Computed values

r²SCAN+rVV10 gives the reaction CH3* + H* → CH4(g) (recombinative desorption) at neighbouring atoms of two dimers in one row (Ge-CH3 and Sn-H) on otherwise H-covered Ge(001) with a (2×1) reconstruction (2.56 nm² supercell) a transition-state interatomic distance of the C–H bond made in the reaction of 1.47 Å, a d(Ge–C) at the TS (bond cleaved) of 2.20 Å, a d(Sn–H) at the TS (bond cleaved) of 2.05 Å and a minimum possible magnitude of the imaginary frequency at the saddle point of 1257 cm-1. r²SCAN+rVV10 predicts that the reaction CH3* + H* → CH4(g) (recombinative desorption) at an adatom and the nearest rest atom (N-CH3 and In-H) on InN(0001)-2x2 (N adatoms, otherwise H-covered) (1.30 nm² supercell) has a transition-state interatomic distance of the C–H bond made in the reaction of 1.79 Å, a d(N–C) at the TS (bond cleaved) of 2.34 Å, a d(In–H) at the TS (bond cleaved) of 1.93 Å and a minimum possible magnitude of the imaginary frequency at the saddle point of 1019 cm-1.